Simulation summary

With r²SCAN, we obtain for Ba2 Ge3 Pd1 Zn4 in P-4m2 a volume per atom of 21.3 Å³/atom.

Calculations on Ga1 Hf1 Ni1 Rh1 in F-43m with r²SCAN yield a mean atoms-in-molecules (AIM) charge on Hf of 1.66 e, a mean atoms-in-molecules (AIM) charge on Ni of -0.53 e, a mean atoms-in-molecules (AIM) charge on Rh of -1.27 e and a mean atoms-in-molecules (AIM) charge on Ga of 0.14 e.

With r²SCAN, we obtain for U2RhC2 in I4/mmm a PDOS(EF) of uranium 6d orbitals per eV per atom of U of 0.22, a PDOS(EF) of uranium 5f orbitals per eV per atom of U of 1.33, a PDOS(EF) of rhodium 4d orbitals per eV per atom of Rh of 0.17 and a PDOS(EF) of carbon 2p orbitals per eV per atom of C of 0.076.

Calculations on Ag1 Ba2 In3 in Cm with r²SCAN yield an EFG tensor eigenvalue Vzz for Ag of 7.30 ×10²¹ V/m² and a (Vxx − Vyy)/Vzz at the Ag site of 0.00.

With r2SCAN shifted to the HSE06 gap, we obtain for B2 Eu1 O6 Sc1 in R-3 a lowest photon energy with direct absorption coefficient α_dir ≥ 1 μm⁻¹ of 3.03 eV, a calculated E_onset − Eg of 0.07 eV, a lowest photon energy with direct absorption coefficient α_dir ≥ 10 μm⁻¹ of 3.09 eV, a direct absorption coefficient at 589 nm of 0.00 per μm and an ideal PCE at 0.5 μm absorber thickness (direct transitions only) of 4.2 %.

Calculations on Rh5Pd2Pt5 in C2/m with r²SCAN yield a heat of formation of 0.00 eV atom⁻¹.

Calculations on α-SmB3O6 with HSE (remark: 4f levels left out) yield a calculated bandgap energy of 7.45 eV.

Calculations on Ag3 Br6 Cl2 Pd1 in C2/m with r2SCAN+rVV10 yield an imaginary part of the interband dielectric function at 0.5 eV of 15, an imaginary part of the interband dielectric function at 0.75 eV of 12, an imaginary part of the interband dielectric function at 1 eV of 13, an imaginary part of the interband dielectric function at 1.25 eV of 11, an imaginary part of the interband dielectric function at 1.5 eV of 6.3 and an imaginary part of the interband dielectric function at 2 eV of 4.7.